First-principles data

Crystal; Symmetry; Functional; Calculated VBM–CBM gap [eV]
Mg4FeS5; R-3m, rhombohedral; DFT-HSE06; 3.04